SrTiO3 perovskite, (001) film at +3% biaxial strain, space group Ima2, pseudocubic axes a ≤ b
functional: DFT (PBEsol)
remark: the same calculation in r2SCAN+rVV10 missed its lab check; the cell is polar, so this may be a frozen ferroelectric's response; r2SCAN+rVV10 missed a lab check of how strain shifts anatase's soft mode; omits the quantum motion that keeps real SrTiO3 non-polar
soft phonon frequency for polarization along a: 65 1/cm
soft-mode wavenumber along b: 65 1/cm
frequency of the soft mode polarized along c: 67 1/cm
ratio of the soft-mode dielectric strength to the ionic permittivity along a: 0.26
soft-mode fraction of the ionic dielectric constant along b: 0.26
Δε_soft/ε_ion along c: 0.15

O⁺ elimination from TiOI⁺ in vacuum to yield TiI
functional: ωB97M-V//ωB97X-D3(BJ)
remark: not checked against measurements; unsure, as CCSD(T) disagrees
fragmentation energy at 0 K: 12.61 eV

α-cristobalite SiO2(101) with 4.9 single silanols per nm², O atom (bonded to C and Ti; one of 4 alike) of intact adsorbed Ti(OEt)4, coverage 0.61 per nm²
functional: r2SCAN ΔSCF on r2SCAN+rVV10 geometries
remark: not checked against measurements
core-level O 1s binding-energy shift (relative to O bonded to C and Ti in gaseous Ti(OEt)4): 0.29 eV
initial-state part of the O 1s shift (relative to O bonded to C and Ti in gaseous Ti(OEt)4): 0.88 eV
final-state (screening) part of the O 1s shift (relative to O bonded to C and Ti in gaseous Ti(OEt)4): -0.59 eV

monoclinic (P21/c) HfO2, clamped to the polar phase's (001) plane at +2% biaxial strain, in its own lowest orientation
functional: DFT (r2SCAN)
remark: not checked against measurements
ΔE relative to the polar Pca2_1 film: -95.2 meV per formula unit

clean Ru(0001), ordered monolayer of the thiol C7H8S (R-SH → RS* + ½ H2, R = benzyl), 3.17 molecules per nm², 1 per cell
functional: BEEF-vdW on rev-vdW-DF2 geometries
remark: this kind of calculation missed its lab check; such changes were mostly too negative
work function difference (coated minus uncoated): -1.62 eV

Ni at a Σ = 7 (321)[-111] symmetric tilt boundary in BCC W, substituting on the most compressed W site, one solute atom per 0.94 nm²
functional: DFT (r2SCAN)
remark: this method missed its lab check
segregation energy relative to a substitutional site in bulk W (negative = favorable segregation): -1.33 eV

diamond cubic silicon, monovacancy, net spin 0 μB at charge +2 and 1 μB at charge +1
functional: HISS
remark: may be wrong, to judge by measurements; such values missed their lab check
classical (Franck-Condon) emission energy for radiative electron capture at charge +2: 1.14 eV
E_opt (vertical), electron photoionization to the conduction band from charge +1: 1.35 eV
E_em^vert (h⁺ capture, initial q = +1): 0.07 eV
vertical photoionization energy for hole emission from charge state +2: 0.28 eV

amorphous InGaZnO4, O atom (of a hydroxyl; neighbours In at 2.12 Å (which has 6 O), In at 2.13 Å (6 O); H at 0.963 Å; 0.96 Å from the defect) at interstitial H (charge +1; as a hydroxyl; nearest metals In at 2.6 Å, In at 2.7 Å, Ga at 3.0 Å, Ga at 3.0 Å and Zn at 3.4 Å), 1 eV broadening, energy scale calibrated to ZnO's measured peak
functional: r2SCAN with half a core hole
remark: such values missed their lab check; a learned potential made the glass
oxygen K-edge photoabsorption onset (defined by σ reaching 0.25 Mb): 533.33 eV
normalized first moment of the O K-edge XAS spectrum over 528–548 eV: 540.39 eV
1st peak energy in O K-XANES (of 3 peaks): 535.9 eV
O K-edge XAS peak position (peak 2 of 3): 540.2 eV
energy position of peak 3 of 3 in the O K-edge absorption spectrum: 545.5 eV

W in place of one Si atom 1.4 Å below the Si-terminated NiSi2(111) surface
functional: rev-vdW-DF2
remark: this method missed its lab check on pure metals
E_f(W_Si) with respect to solid W and Si: 1.70 eV
segregation energy relative to the equivalent site 4.6 Å below the surface (negative if this site is favored): 0.19 eV

reaction MoCl4* + SiH3* → MoCl3* + SiH3Cl* on Si-terminated hexagonal MoSi2(10-11)
functional: rev-vdW-DF2
remark: this method missed its lab check; the surface itself rearranges; a much lower path may exist; further bonds break past the saddle
E_a relative to separately adsorbed reactants: 1.56 eV

gaseous CoMe2, name: dimethylcobalt
functional: CCSD(T)//ωB97X-D3(BJ)
remark: not checked against measurements; not a one-electron transition, so may not be a spectrum's first strong band
VIE: 8.72 eV

initially bare Mo(110), after adsorbing 3.6 Br per nm², 0.84 nm² cell
functional: r2SCAN+rVV10
mean Bader charge per added bromine atom bonded to 3 Mo: -0.57 e
d(Br-Mo), mean for added Br bonded to 3 Mo: 2.692 Å